Task: estimate the LDA result for orthorhombic ordered AlP0.25As0.75 (Amm2).
Answer: lowest zone-center optical phonon frequency (negative if imaginary) 74.27 cm⁻¹

Task: estimate the GGA-PBEsol result for tetragonal Co1 Fe1 Ni1 (I4mm).
Answer: formation energy 0.01 eV atom⁻¹

Q: What does r²SCAN+D3(BJ) give for Ag (Im-3m) (remark: doubtful)?
A: The density of states within about 0.2 eV of the Fermi energy is 0.269 states/eV per atom.

Q: What does GGA-PBEsol give for trigonal ordered Hg0.5Zn0.5S (P3m1)?
A: The effective mass of electrons is 0.06 m₀.